Simulation summary

Compound	Symmetry	System	Theory	Remark	Result
wurtzite AlN	#186	pair made of a Be atom occupying an Al lattice site and an Y atom occupying an Al lattice site (Be_Al–Y_Al), charge 0, spin 1/2, about C1 symmetry, nucleus: N with 1 Be at 1.83 Å, 2 Al at 1.92 to 1.94 Å and 1 Y at 2.19 Å, with the most spin	r2SCAN on HSE06 geometries	in a test radical the isotropic part was over 25% off the all-electron value	¹⁴N Fermi contact hyperfine constant 50.3 MHz; dipolar hyperfine coupling T of ¹⁴N (A∥ = A_iso + 2T) 31.2 MHz
hexagonal GaN	-	pair made of a Fe atom occupying a Ga lattice site and an O atom occupying a N lattice site (Fe_Ga–O_N), charge +1, spin 5/2, about Cs symmetry, nucleus: N with 1 Fe at 1.94 Å and 3 Ga at 1.95 to 1.96 Å, 1.94 Å from the atom with the most spin	PBEsol on HSE06 geometries	-	¹⁴N Fermi contact hyperfine constant 4.27 MHz; dipolar hyperfine coupling T of ¹⁴N (A∥ = A_iso + 2T) 0.89 MHz; ¹⁴N quadrupole coupling constant e²qQ/h -0.65 MHz; atomic spin population (Voronoi partitioning) 0.223 electrons